crystal  space group  system  functional  remark  ¹⁷⁷Hf Fermi contact hyperfine interaction [MHz]  ¹⁷⁷Hf anisotropic hyperfine parameter b (A∥ = a + 2b) [MHz]
hafnium oxide  Pca21, no. 29  yttrium dopant on a hafnium site complexed with a carbon dopant on an oxygen site, charge 0, spin 1/2, on the O site with 4 Hf at a mean 2.18 Å, about C1 symmetry, nucleus: Hf with 6 O at 2.06 to 2.24 Å and 1 C at 2.38 Å, 2.38 Å from the atom with the most spin  HSE06  the electron may be partly the host's own; the isotropic part lacks core polarization  71.9  7.05